First-principles data

Mo3TcC2 [P21] by r2SCAN → modulus of rigidity 140.1 GPa, Young's modulus 366 GPa